First-principles data

r2SCAN+rVV10 predicts that the etch step (*N)3Si(NH2) + HF(g) + HF(g) → (*N)3SiF + HF(g) + NH3(g) (HF replacing NH2, with a second HF as the proton's relay) on amorphous Si3N4 with NH2 and NH surface densities of 4.3 and 4.3 nm⁻² (four-coordinate Si site, Si-N = 1.72/1.75/1.77/1.77 Å in the initial state, 1.72 Å bond dissociates, 1.16 nm² periodic cell) (remark: a proton is already shared or passed in the adsorbed state; one patch of a glass that a learned potential made; one site of one small amorphous model; the surface is metastable, as it has a lower form) has a zero-point correction to the co-adsorption energy of both molecules before reaction of 0.19 eV.